DFT results

When the SiCl$_3$OSiCl$_2$ + Cl⁻ channel of DEA to gaseous (SiCl$_3$)$_2$O (parent molecule: hexachlorodisiloxane) is calculated with PBE0-D3(BJ)//ωB97X-D3(BJ) (remark: not checked against measurements), the thermochemical threshold E$_{th}$(0 K) is 1.17 eV.

When the fragmentation of an isolated GaH$_2$(PH$_3$) molecule into GaH$_2$⁻ and PH$_3$ upon electron attachment is calculated with r2SCAN-D4//ωB97X-D3(BJ) (remark: not checked against measurements), the thermochemical threshold E$_{th}$(0 K) is -0.51 eV.

When the appearance of O⁺ from gaseous SiOCl$_2$ under electron impact (co-products: SiCl$_2$ + 2 e⁻) is calculated with ωB97M-V//ωB97X-D3(BJ) (remark: not checked against measurements), the thermochemical threshold E$_{th}$(0 K) is 19.14 eV.

When the gas-phase dissociative ionization e⁻ + Ti(C5Me5)(OMe) → Ti(C5Me5) + OCH3⁺ (rearranged) + 2 e⁻ is calculated with r2SCAN-D4//ωB97X-D3(BJ) (remark: not checked against measurements; a ground state's spin is unsure), the thermochemical threshold E$_{th}$(0 K) is 12.32 eV.

We ran PBE0-D3(BJ)//ωB97X-D3(BJ) on the gas-phase dissociative ionization e⁻ + W(vinyl)F5 → W(vinyl)F4 + F⁺ + 2 e⁻ (remark: not checked against measurements) and found that its thermochemical threshold E$_{th}$(0 K) is 21.52 eV.

We ran CCSD(T)//ωB97X-D3(BJ) on the gas-phase ion-pair formation e⁻ + LuCl3 → LuCl2⁺ + Cl⁻ + e⁻ (remark: not checked against measurements) and found that its thermochemical threshold E$_{th}$(0 K) is 8.59 eV.

We ran r2SCAN-D4//ωB97X-D3(BJ) on the gas-phase dissociative ionization e⁻ + PH2Cl → PHCl + H⁺ + 2 e⁻ (remark: not checked against measurements) and found that its thermochemical threshold E$_{th}$(0 K) is 16.72 eV.

We ran B2GP-PLYP-D3(BJ)//ωB97X-D3(BJ) on the gas-phase dissociative electron attachment e⁻ + Si(NEtMe)(OMe)3 → Si(NEtMe)(OMe)2 + OCH3⁻ (remark: not checked against measurements) and found that its thermochemical threshold E$_{th}$(0 K) is 3.75 eV.